Simulation summary

[r2SCAN meta-GGA] Y2Cu2Ga in Immm: absorption of a small sphere in water (400 to 700 nm) = 27 μm²/μm³, absorption of a small sphere in water (700 to 1350 nm) = 4.6 μm²/μm³